an O vacancy with added S near the interface of amorphous HfO2 on amorphous In2O3, 2.0 Å into the amorphous HfO2 from interface 1 by HISS (remark: one site in one model; shallow levels aren't counted; includes a wider rearrangement of the stack) → most stable defect charge state with the Fermi energy at the amorphous In<sub>2</sub>O<sub>3</sub> valence-band edge 4 e, stable charge state at the CBM of amorphous In<sub>2</sub>O<sub>3</sub> 2 e